TaAs (tantalum arsenide) (P6_3mc) | MACE-MPA-0 (machine-learned potential) | formation energy: 0.1 eV per atom
CdMgO6Zn4 (P2/m) | r2SCAN | formation energy: -1.7 eV per atom
CuO2Sn (P4/nmm) | PBE+D3(BJ) | formation energy: -0.9 eV per atom
Ca2GdAu14Sb (P3m1) | PBE+U | formation energy: -0.4 eV per atom
LiIn (Fd-3m) | LAK (remark: doubtful: it includes the strain energy of another functional's geometry) | formation energy: -0.3 eV per atom
InN6Sc5 (C2/m) | r2SCAN | formation energy: -1.8 eV per atom
Al3O6Sc (Pm) | rSCAN (remark: doubtful: it includes the strain energy of another functional's geometry) | formation energy: -3.2 eV per atom
wurtzite GeSi (P6_3mc) | revPBE | formation energy: 0.1 eV per atom
BiNbSe4 (Cmmm) | revPBE (remark: doubtful: it includes the strain energy of another functional's geometry) | formation energy: -0.3 eV per atom
BiLaO6Pb2 (P4/mmm) | SevenNet-0 (machine-learned potential) | formation energy: -1.4 eV per atom
MgHg4Se5 (I-4m2) | PET-OMat-S (machine-learned potential) | formation energy: -0.4 eV per atom
Nb3MoN4 (P-6m2) | RPBE (remark: doubtful: it includes the strain energy of another functional's geometry) | formation energy: -1.0 eV per atom
TaReS2Se2 (P3m1) | LDA (remark: doubtful: it includes the strain energy of another functional's geometry) | formation energy: -0.7 eV per atom
NbNiPt (Imm2) | LDA | formation energy: -0.5 eV per atom
HfW2TiSi4 (Pm) | PBEsol | formation energy: -0.5 eV per atom
In4Mn8Tb3 (P6_3mc) | PBE | formation energy: 0.0 eV per atom
F3Ga4N3 (C2) | PBEsol+D3(BJ) (remark: doubtful: it includes the strain energy of another functional's geometry) | formation energy: -1.2 eV per atom
O10Si3Zr2 (C2) | PBE (remark: doubtful: it relaxed to a cell whose proportions differ from the given one's by over 8%) | formation energy: -2.9 eV per atom
C3Ge5Si8 (Pm) | SCAN (remark: doubtful: it includes the strain energy of another functional's geometry) | formation energy: 0.5 eV per atom
Ag2I3 (R-3c) | r2SCAN | formation energy: -0.3 eV per atom
GaVCGe (R3m) | PET-OMat-S (machine-learned potential) | formation energy: 0.5 eV per atom
TiRu2IrO8 (Pmmm) | SCAN (remark: doubtful: it includes the strain energy of another functional's geometry) | formation energy: -1.7 eV per atom
LiNi2Si (P6_3/mmc) | SevenNet-l3i5 (machine-learned potential) | formation energy: -0.4 eV per atom
SiC (silicon carbide) (P-6m2) | PBEsol (remark: doubtful: it includes the strain energy of another functional's geometry) | formation energy: 1.0 eV per atom; vs lab value: SiC (phase not stated): formation enthalpy -65.3 kJ/mol, or -0.338 eV/atom (298 K)
ClN2ScV2 (P-6m2) | LDA (remark: doubtful: it includes the strain energy of another functional's geometry) | formation energy: -1.4 eV per atom
Al2O6SrZr (P4/mmm) | SevenNet-l3i5 (machine-learned potential) | formation energy: -2.9 eV per atom
AlMoN2 (P6_3/mmc) | PET-OMat-S (machine-learned potential) | formation energy: -0.6 eV per atom
SnC (tin carbide) (P-6m2) | PBE | formation energy: 1.6 eV per atom
cubic perovskite lead titanate, started as Pm-3m | PBE | formation energy: -2.3 eV per atom; vs lab value: PbTiO3 (tetragonal, P4mm): formation enthalpy -1145.2 kJ/mol, or -2.3738 eV/atom (298 K)
CdZn4Se5 (I-4m2) | PBE+D3 (remark: doubtful: it includes the strain energy of another functional's geometry) | formation energy: -0.7 eV per atom
Ag3F8FeLi2 (R-3m) | PBE+U | formation energy: -2.2 eV per atom
Bi2Ge2S2Te3 (Cm) | r2SCAN | formation energy: -0.1 eV per atom